Calculated properties

Within PET-OMat-S (machine-learned potential), NiAuSi$_2$ (space group Pmn2$_1$) is found to have a frequency of the lowest Γ-point optical mode (negative values denote imaginary frequencies) of 44.14 cm⁻¹. Within PBE, PbSi$_4$C$_5$ (space group R3m) (ε$_{biax}$ = -1.2% in the (0001) plane) is found to have a frequency of the lowest Γ-point optical mode (negative values denote imaginary frequencies) of 75.16 cm⁻¹. Within MEAM (force field), Mn$_2$CrCo (space group Pmm2) is found to have a frequency of the lowest Γ-point optical mode (negative values denote imaginary frequencies) of 104.9 cm⁻¹. Ta$_2$Nb$_2$TiWN$_6$ (space group P$\bar{6}$) was studied in PET-OMat-S (machine-learned potential), where its frequency of the lowest Γ-point optical mode (negative values denote imaginary frequencies) equals 154.1 cm⁻¹. Within MACE-MPA-0+D3(BJ) (machine-learned potential), Hf$_3$Zr$_3$Si$_2$O$_{16}$ (space group C2) is found to have a frequency of the lowest Γ-point optical mode (negative values denote imaginary frequencies) of 81.44 cm⁻¹. TlGaPAs (space group Pmm2) was studied in LDA, where its frequency of the lowest Γ-point optical mode (negative values denote imaginary frequencies) equals 46.95 cm⁻¹. Within SevenNet-l3i5 (machine-learned potential), In$_2$GaN$_2$Sb (space group P3m1) is found to have a frequency of the lowest Γ-point optical mode (negative values denote imaginary frequencies) of 18.81 cm⁻¹. ordered HgS$_{0.5}$Se$_{0.5}$ (space group P$\bar{4}$m2) (at the lattice parameters of Cd$_2$SSe) was studied in PET-OMAD-S (machine-learned potential), where its frequency of the lowest Γ-point optical mode (negative values denote imaginary frequencies) equals 10.98 cm⁻¹. Within PBE, ordered ZnS$_{0.5}$Se$_{0.5}$ (space group R3m) (at 3 gigapascals) is found to have a frequency of the lowest Γ-point optical mode (negative values denote imaginary frequencies) of 59.11 cm⁻¹ and a relative permittivity ε$_r$ (electronic contribution, averaged over directions) of 6.561. anti-K2NiF4-type Ca$_4$As$_2$O (+2% [001] uniaxial strain) was studied in MACE-MPA-0 (machine-learned potential), where its frequency of the lowest Γ-point optical mode (negative values denote imaginary frequencies) equals 39.12 cm⁻¹. Within PBE, Cd$_5$HgSe$_2$Te$_4$ (space group P3m1) is found to have a frequency of the lowest Γ-point optical mode (negative values denote imaginary frequencies) of 14.87 cm⁻¹. ordered W$_{0.5}$Mo$_{0.5}$S$_2$ (space group P$\bar{6}$m2) (+1.5% [0001] uniaxial strain, lateral dimensions fixed) was studied in PET-OMAD-S+D3(BJ) (machine-learned potential), where its frequency of the lowest Γ-point optical mode (negative values denote imaginary frequencies) equals 33.87 cm⁻¹. Within PET-OMAD-S (machine-learned potential), rhombohedral lanthanum gallate (space group R$\bar{3}$c) (ε$_{biax}$ = +0.75% in the (0001) plane) is found to have a frequency of the lowest Γ-point optical mode (negative values denote imaginary frequencies) of 26.12 cm⁻¹. Within PBE, ordered InSb$_{0.5}$P$_{0.5}$ (space group P$\bar{4}$m2) is found to have a frequency of the lowest Γ-point optical mode (negative values denote imaginary frequencies) of 48.90 cm⁻¹. Within PET-MAD-S 1.6 (machine-learned potential), Li$_2$CdPb (space group Fm$\bar{3}$m) (at the lattice parameters of Li$_2$CdSb) is found to have a frequency of the lowest Γ-point optical mode (negative values denote imaginary frequencies) of 67.00 cm⁻¹. magnesium germanium nitride (MgGeN$_2$) (space group R3m) (ε$_{biax}$ = +0.75% in the (0001) plane) was studied in PET-OMat-S (machine-learned potential), where its frequency of the lowest Γ-point optical mode (negative values denote imaginary frequencies) equals 154.2 cm⁻¹. Within PBEsol, a 2D slab of BiSbTe$_3$ (+0.8% in-plane biaxial strain) is found to have a frequency of the lowest Γ-point optical mode (negative values denote imaginary frequencies) of 42.67 cm⁻¹. hcp Cu (space group P63/mmc) (+1% uniaxial strain along [11-20]) was studied in MACE-MPA-0 (machine-learned potential), where its frequency of the lowest Γ-point optical mode (negative values denote imaginary frequencies) equals 102.5 cm⁻¹. Cs$_3$BrI$_2$ (space group I4/mmm) (ε$_{biax}$ = -1.5% in the (001) plane) was studied in PBEsol, where its frequency of the lowest Γ-point optical mode (negative values denote imaginary frequencies) equals 15.89 cm⁻¹ and its relative permittivity ε$_r$ (electronic contribution, averaged over directions) equals 2.850. 4H-silicon carbide (pressure 12 GPa, P63mc form 1 before optimization) was studied in PBEsol, where its frequency of the lowest Γ-point optical mode (negative values denote imaginary frequencies) equals 187.7 cm⁻¹ and its relative permittivity ε$_r$ (electronic contribution, averaged over directions) equals 7.067. Experiment gives SiC (4H, P63mc) at ambient pressure an electronic permittivity of 6.78 (along c). Within PBEsol, In$_2$GaAlP$_4$ (space group Cm) is found to have a frequency of the lowest Γ-point optical mode (negative values denote imaginary frequencies) of 56.20 cm⁻¹. atokite (Pd$_3$Sn) (+0.5% [111] uniaxial strain) was studied in rev-vdW-DF2, where its frequency of the lowest Γ-point optical mode (negative values denote imaginary frequencies) equals 105.4 cm⁻¹. rock-salt silver(I) chloride (ε$_{biax}$ = +0.8% in the (111) plane) was studied in GFN1-xTB (tight binding), where its frequency of the lowest Γ-point optical mode (negative values denote imaginary frequencies) equals 120.3 cm⁻¹. ScNbN2Br2 (space group P-6m2) was studied in rev-vdW-DF2, where its frequency of the lowest Γ-point optical mode (negative values denote imaginary frequencies) equals 52.21 cm⁻¹.